Crystal & Symmetry & Case & Theory & Remark & Result \\
\hline
TaFe2Ga & Fm-3m & - & PBEsol & - & lowest optical phonon at the zone centre (negative if imaginary) 194.3 cm⁻¹ \\
orthorhombic IrRh$_2$Al$_3$ & Cmmm, #65 & - & r2SCAN & - & volume 13 Å³/atom \\
cubic SbRh$_3$ & Pm$\bar{3}$m, #221 & +1.2% (001) biaxial strain & PET-OMat-S (machine-learned potential) & - & volume 16 Å³/atom \\
Mg2V2O7 & P-1 & -3% biaxial strain in the (010) plane & PBEsol & without LO-TO splitting & highest zone-center phonon 1040 cm-1 \\
tetragonal Ca$_2$AgY & P4mm, #99 & - & PET-OMAD-S (machine-learned potential) & without LO-TO splitting & highest zone-center phonon 160 cm-1 \\
SrPd2SiP & I4mm & - & SevenNet-0 (machine-learned potential) & - & formation energy -0.9 eV/atom \\
trigonal ZnAt$_2$ & P$\bar{3}$m1, #164 & - & r2SCAN+D3(BJ) & - & volume 35 Å³/atom \\
monoclinic Mg$_3$PI$_3$ & Pm, #6 & - & r2SCAN & - & formation energy -1.1 eV/atom \\
CsRb5Au2Br4 & C2/m & -1.5% biaxial strain in the (001) plane, other dimensions held & BEEF-vdW & - & calculated band gap 3.3 eV \\
ScWN3 & R3c & - & r2SCAN & doubtful & hole mass (harmonic mean over directions) 1.429 m_e \\
AgCuAl & P-3m1 & - & SevenNet-0 (machine-learned potential) & - & formation energy -0.1 eV/atom \\
rhombohedral ordered In$_{0.2}$Al$_{0.8}$P & R3m, #160 & external pressure of 3 GPa & HSE06 & - & change in volume -3.221 % \\
hexagonal ZrAuZn$_4$ & P6/mmm, #191 & - & PBEsol & - & volume 16 Å³/atom \\
tetragonal ZnTaN$_2$ & I4$_1$/amd, #141 & - & r2SCAN & - & volume 10 Å³/atom \\
orthorhombic CoGe$_2$ (cobalt digermanide) & Cmce, #64 & - & WC & - & density of states within about 0.4 eV of the Fermi level 0.450 states/eV per atom \\
monoclinic Bi$_2$Ti$_4$O$_{11}$ (bismuth tetratitanate) & C2/m, #12 & +1% (001) biaxial strain & PET-OMat-S (machine-learned potential) & without LO-TO splitting & highest zone-center phonon 849 cm-1 \\